At the r2SCAN meta-GGA level, SrCaAu2Al2 [P-3m1] shows an ωp of 4.98 eV, an RMS Fermi velocity of 6.62 ×10⁵ m/s, a ρ0 × λ of 14.3 ×10⁻¹⁶ Ω m², a plasma frequency along the direction where it is lowest of 3.01 eV, a largest intraband plasma frequency of 5.72 eV and a ρ0λ along the best axis of 11.2 ×10⁻¹⁶ Ω m². According to r2SCAN+rVV10, PdPtSb6 [C2/m] has an ωp of 3.44 eV, an RMS Fermi velocity of 4.57 ×10⁵ m/s, a ρ0 × λ of 20.5 ×10⁻¹⁶ Ω m², a plasma frequency along the direction where it is lowest of 3.40 eV, a largest intraband plasma frequency of 3.51 eV and a ρ0λ along the best axis of 19.7 ×10⁻¹⁶ Ω m². According to r2SCAN meta-GGA, Hf4PtRh5 [C2/m] has an ωp of 3.01 eV, an RMS Fermi velocity of 4.27 ×10⁵ m/s, a ρ0 × λ of 24.1 ×10⁻¹⁶ Ω m², a plasma frequency along the direction where it is lowest of 2.67 eV, a largest intraband plasma frequency of 3.37 eV and a ρ0λ along the best axis of 19.1 ×10⁻¹⁶ Ω m². According to r2SCAN meta-GGA, Ti6Ir7Ga16 [Fm-3m] has an ωp of 2.27 eV, an RMS Fermi velocity of 2.78 ×10⁵ m/s and a ρ0 × λ of 28.6 ×10⁻¹⁶ Ω m². At the r2SCAN meta-GGA level, Sc4GaN2S [P-6m2] shows an ωp of 3.43 eV, an RMS Fermi velocity of 4.16 ×10⁵ m/s, a ρ0 × λ of 17.8 ×10⁻¹⁶ Ω m², a plasma frequency along the direction where it is lowest of 1.10 eV, a largest intraband plasma frequency of 4.12 eV and a ρ0λ along the best axis of 12.3 ×10⁻¹⁶ Ω m². At the r2SCAN meta-GGA level, Cu3AsS [P21/m] shows an ωp of 4.00 eV, an RMS Fermi velocity of 4.82 ×10⁵ m/s, a ρ0 × λ of 15.8 ×10⁻¹⁶ Ω m², a plasma frequency along the direction where it is lowest of 2.52 eV, a largest intraband plasma frequency of 5.59 eV and a ρ0λ along the best axis of 8.65 ×10⁻¹⁶ Ω m². At the r2SCAN meta-GGA level, Ga2In5Zr4 [P2/m] shows an ωp of 2.40 eV, an RMS Fermi velocity of 3.12 ×10⁵ m/s, a ρ0 × λ of 30.0 ×10⁻¹⁶ Ω m², a plasma frequency along the direction where it is lowest of 1.65 eV, a largest intraband plasma frequency of 3.09 eV and a ρ0λ along the best axis of 21.6 ×10⁻¹⁶ Ω m². According to r2SCAN meta-GGA, Ir5Ru [P4/mmm] has an ωp of 9.52 eV, an RMS Fermi velocity of 7.61 ×10⁵ m/s, a ρ0 × λ of 4.32 ×10⁻¹⁶ Ω m², a plasma frequency along the direction where it is lowest of 8.66 eV, a largest intraband plasma frequency of 9.92 eV and a ρ0λ along the best axis of 3.95 ×10⁻¹⁶ Ω m². According to r2SCAN meta-GGA, RhTa6W5 [Immm] has an ωp of 5.21 eV, an RMS Fermi velocity of 6.20 ×10⁵ m/s, a ρ0 × λ of 11.9 ×10⁻¹⁶ Ω m², a plasma frequency along the direction where it is lowest of 4.83 eV, a largest intraband plasma frequency of 5.58 eV and a ρ0λ along the best axis of 10.7 ×10⁻¹⁶ Ω m². At the r2SCAN meta-GGA level, Pt4SbSr2Zn3 [P-4m2] shows an ωp of 4.16 eV, an RMS Fermi velocity of 6.52 ×10⁵ m/s, a ρ0 × λ of 19.5 ×10⁻¹⁶ Ω m², a plasma frequency along the direction where it is lowest of 2.81 eV, a largest intraband plasma frequency of 4.69 eV and a ρ0λ along the best axis of 15.7 ×10⁻¹⁶ Ω m². At the r2SCAN meta-GGA level, AgCa3In3Sn2 [P-62m] shows an ωp of 3.19 eV, an RMS Fermi velocity of 7.03 ×10⁵ m/s, a ρ0 × λ of 35.6 ×10⁻¹⁶ Ω m², a plasma frequency along the direction where it is lowest of 3.05 eV, a largest intraband plasma frequency of 3.45 eV and a ρ0λ along the best axis of 27.8 ×10⁻¹⁶ Ω m². At the r2SCAN meta-GGA level, MgHfFe4 [F-43m] shows an ωp of 3.79 eV, an RMS Fermi velocity of 2.49 ×10⁵ m/s, a ρ0 × λ of 11.4 ×10⁻¹⁶ Ω m² and a spin polarization of the current of 43 %. At the r2SCAN meta-GGA level, AsSn3Ti5 [P63/mcm] shows an ωp of 2.37 eV, an RMS Fermi velocity of 2.82 ×10⁵ m/s, a ρ0 × λ of 25.7 ×10⁻¹⁶ Ω m², a plasma frequency along the direction where it is lowest of 1.98 eV, a largest intraband plasma frequency of 2.99 eV and a ρ0λ along the best axis of 16.7 ×10⁻¹⁶ Ω m². At the r2SCAN meta-GGA level, CuIr2Rh [C2/m] shows an ωp of 6.09 eV, an RMS Fermi velocity of 5.24 ×10⁵ m/s, a ρ0 × λ of 7.82 ×10⁻¹⁶ Ω m², a plasma frequency along the direction where it is lowest of 3.55 eV, a largest intraband plasma frequency of 7.41 eV and a ρ0λ along the best axis of 5.50 ×10⁻¹⁶ Ω m². At the r2SCAN meta-GGA level, AlAu4Ba2In2 [I4/mmm] shows an ωp of 5.09 eV, an RMS Fermi velocity of 8.01 ×10⁵ m/s, a ρ0 × λ of 16.1 ×10⁻¹⁶ Ω m², a plasma frequency along the direction where it is lowest of 5.03 eV, a largest intraband plasma frequency of 5.22 eV and a ρ0λ along the best axis of 15.0 ×10⁻¹⁶ Ω m². According to r2SCAN meta-GGA, Au5Ca4Ga3 [Cm] has an ωp of 3.19 eV, an RMS Fermi velocity of 4.69 ×10⁵ m/s, a ρ0 × λ of 25.8 ×10⁻¹⁶ Ω m², a plasma frequency along the direction where it is lowest of 2.22 eV, a largest intraband plasma frequency of 4.09 eV and a ρ0λ along the best axis of 16.0 ×10⁻¹⁶ Ω m². According to r2SCAN meta-GGA, parkerite (Bi2Ni3S2) has an ωp of 3.74 eV, an RMS Fermi velocity of 5.86 ×10⁵ m/s, a ρ0 × λ of 21.9 ×10⁻¹⁶ Ω m², a plasma frequency along the direction where it is lowest of 3.11 eV, a largest intraband plasma frequency of 4.15 eV and a ρ0λ along the best axis of 17.2 ×10⁻¹⁶ Ω m². At the r2SCAN meta-GGA level, Hf2IrTa2 [I4/mmm] shows an ωp of 4.82 eV, an RMS Fermi velocity of 4.27 ×10⁵ m/s, a ρ0 × λ of 9.41 ×10⁻¹⁶ Ω m², a plasma frequency along the direction where it is lowest of 3.09 eV, a largest intraband plasma frequency of 5.48 eV and a ρ0λ along the best axis of 7.35 ×10⁻¹⁶ Ω m². According to r2SCAN meta-GGA, AcRh2Al5 [Immm] has an ωp of 4.79 eV, an RMS Fermi velocity of 6.52 ×10⁵ m/s, a ρ0 × λ of 14.7 ×10⁻¹⁶ Ω m², a plasma frequency along the direction where it is lowest of 3.53 eV, a largest intraband plasma frequency of 5.55 eV and a ρ0λ along the best axis of 10.9 ×10⁻¹⁶ Ω m². At the r2SCAN meta-GGA level, Ca2Cu5Al5 [Pmmm] shows an ωp of 5.04 eV, an RMS Fermi velocity of 6.57 ×10⁵ m/s, a ρ0 × λ of 13.9 ×10⁻¹⁶ Ω m², a plasma frequency along the direction where it is lowest of 4.66 eV, a largest intraband plasma frequency of 5.64 eV and a ρ0λ along the best axis of 11.5 ×10⁻¹⁶ Ω m². According to r2SCAN meta-GGA, Ir3MnRh [Cm] has an ωp of 3.56 eV, an RMS Fermi velocity of 2.85 ×10⁵ m/s, a ρ0 × λ of 12.4 ×10⁻¹⁶ Ω m², a plasma frequency along the direction where it is lowest of 2.41 eV, a largest intraband plasma frequency of 4.61 eV and a ρ0λ along the best axis of 8.22 ×10⁻¹⁶ Ω m². At the r2SCAN meta-GGA level, Pt14CuGe [Cmmm] shows an ωp of 6.44 eV, an RMS Fermi velocity of 5.23 ×10⁵ m/s, a ρ0 × λ of 6.86 ×10⁻¹⁶ Ω m², a plasma frequency along the direction where it is lowest of 5.63 eV, a largest intraband plasma frequency of 6.82 eV and a ρ0λ along the best axis of 6.15 ×10⁻¹⁶ Ω m². According to r2SCAN meta-GGA, Co4CuHf [F-43m] has an ωp of 4.29 eV, an RMS Fermi velocity of 2.92 ×10⁵ m/s, a ρ0 × λ of 9.11 ×10⁻¹⁶ Ω m² and a spin polarization of the current of 28 %. According to r2SCAN meta-GGA, Ir2OY6 [P21/c] has an ωp of 1.58 eV, an RMS Fermi velocity of 1.79 ×10⁵ m/s, a ρ0 × λ of 38.2 ×10⁻¹⁶ Ω m², a plasma frequency along the direction where it is lowest of 1.50 eV, a largest intraband plasma frequency of 1.65 eV and a ρ0λ along the best axis of 34.8 ×10⁻¹⁶ Ω m².